Calculated properties

tetragonal Co-Ni-Ga compound Co2NiGa (P4/mmm), lattice fixed to that of Pt2NiGa by SCAN => density of electronic states g(E) within roughly 0.2 eV on either side of the Fermi level 0.674 states/eV per atom, average band velocity magnitude at EF 2.537 10⁵ m/s, degree of spin polarisation around EF -51.60 %, largest single-site spin moment (m_max) 1.699 Bohr magnetons
rhombohedral ZrSrPI (R3m) by r²SCAN (remark: doubtful: the average over energy may be far from the value at the Fermi level itself, and can even change the other way) => density of electronic states g(E) within roughly 0.2 eV on either side of the Fermi level 0.379 states/eV per atom
trigonal Au-Ni-In-Sn compound AuNi2InSn4 (P-3m1), +1% equibiaxial strain in (11-20) by GGA-PBEsol => density of electronic states g(E) within roughly 0.2 eV on either side of the Fermi level 0.421 states/eV per atom, strain energy Es 1.699 meV atom⁻¹, mean in-plane normal stress in the tension-positive convention 1.338 GPa
hexagonal Zr-Ag-Ga compound ZrAgGa (P63/mmc) by HISS+SOC => density of electronic states g(E) within roughly 0.2 eV on either side of the Fermi level 0.619 states/eV per atom